Compound, Case, Theory, Remark, Result
anatase TiO2 with 1 Ge for Ti in 16 formula units, "stress-free, space group P-4m2", HSE06 on r²SCAN+rVV10 geometries, not checked against measurements, calculated band gap 3.68 eV
isolated neutral P–Tc diatomic system, "lowest electronic state found, relative to the separate atoms", scalar-relativistic MP2, not checked against measurements, potential energy of interaction with the atoms 0.2 Å apart 11601.2 eV; potential energy of interaction with the atoms 0.25 Å apart 7103.1 eV; potential energy of interaction with the atoms 0.3 Å apart 4661.5 eV; potential energy of interaction with the atoms 0.35 Å apart 3245.9 eV; potential energy of interaction with the atoms 0.4 Å apart 2318.3 eV; potential energy of interaction with the atoms 0.45 Å apart 1653.7 eV
"amorphous WO₃ surface bearing 4.1 OH groups per square nanometer, a model of the native oxide on W metal", "reaction MoO2Cl2 → MoO2Cl* + Cl*, 1.46 nm² cell, gas at 10 Pa", transition-state theory on HSE06-D3(BJ)//r²SCAN+rVV10, "r2SCAN+rVV10 missed its lab check on sticking probabilities; one patch of a glass that a learned potential made; the product can fall back, so it assumes a further step that takes 1 s; the saddle may be that of another motion; with estimated vibrations", "log10(net TOF / s⁻¹) at 150 °C, without competing reactions -7.1; log10(net TOF / s⁻¹) at 250 °C, without competing reactions -8.4; log10(net TOF / s⁻¹) at 350 °C, without competing reactions -9.3; log10(net TOF / s⁻¹) at 450 °C, without competing reactions -9.9"
clean W(110), "reaction Ru(EtCp)2 → C14H17Ru* + H* (by C-H scission; Ru(EtCp)2 = bis(ethylcyclopentadienyl)ruthenium) at a full inhibitor layer of butanethiol (bound by BuSH → C4H9* + S* + ½ H2; 2.7 per nm²), 1.48 nm² cell", r²SCAN+rVV10, "not checked against measurements; an unconfirmed saddle; the inhibitors move aside, over an unknown barrier", "E_TS − E(separated reactants) 0.73 eV; ΔE‡ (from the adsorbed state) 1.66 eV; ΔE_TS, inhibited minus uninhibited surface, each at its best site 4.76 eV"